First-principles data

Crystal; Case; Functional; Remark; Result
gaseous In(OMe)2⁻; singlet, anion of: dimethoxoindium; ωB97X-D3(BJ); -; zero-point energy 2.180 eV
gaseous HNCO⁻; doublet, anion of: isocyanic acid; ωB97X-D3(BJ); the ion is at best metastable; zero-point energy 0.555 eV
gaseous Mo(dmae)⁻; quintet, rearranged, anion of: (2-dimethylaminoethoxo)molybdenum; ωB97X-D3(BJ); a ground state's spin is unsure; zero-point energy 3.903 eV
gaseous As(OMe)2; name: dimethoxoarsenic; ωB97X-D3(BJ); -; zero-point energy 2.291 eV
gaseous Cu(vtms); name: (vinyltrimethylsilane)copper; ωB97X-D3(BJ); -; zero-point energy 4.208 eV
gaseous Nb(OH)3⁻; doublet, anion of: trihydroxoniobium; ωB97X-D3(BJ); -; "zero-point energy 1.004 eV; lowest harmonic wavenumber 96 cm-1; highest harmonic wavenumber 3973 cm-1"
gaseous Mo(EtCp)2; name: bis(ethylcyclopentadienyl)molybdenum; ωB97X-D3(BJ); -; zero-point energy 7.694 eV
gaseous CH2NH2⁺; singlet, cation of: aminomethyl radical; ωB97X-D3(BJ); -; "zero-point energy 1.485 eV; lowest harmonic wavenumber 949 cm-1; highest harmonic wavenumber 3598 cm-1"
gaseous RuCpCl⁺; doublet, cation of: chloro(cyclopentadienyl)ruthenium; ωB97X-D3(BJ); -; zero-point energy 2.369 eV
gaseous Pd(allyl)(NH2)⁻; doublet, anion of: (allyl)(amido)palladium; ωB97X-D3(BJ); -; zero-point energy 2.507 eV
gaseous IrH(CO)⁺; doublet, cation of: carbonylhydridoiridium; ωB97X-D3(BJ); -; zero-point energy 0.430 eV
gaseous BHMe⁻; singlet, anion of: hydrido(methyl)boron; ωB97X-D3(BJ); -; "zero-point energy 1.163 eV; lowest harmonic wavenumber 120 cm-1; highest harmonic wavenumber 3067 cm-1"
gaseous Cu(acac)(OH2)⁺; doublet, cation of: (acetylacetonato)(aqua)copper; ωB97X-D3(BJ); a structure keeps a stray imaginary mode; zero-point energy 3.755 eV
gaseous RuBr3⁻; quintet, anion of: ruthenium tribromide; ωB97X-D3(BJ); -; zero-point energy 0.052 eV
gaseous W(CO)4(OH2); name: aquatetracarbonyltungsten; ωB97X-D3(BJ); -; zero-point energy 1.599 eV
gaseous IrOCl2⁺; singlet, cation of: dichlorooxoiridium; ωB97X-D3(BJ); -; zero-point energy 0.161 eV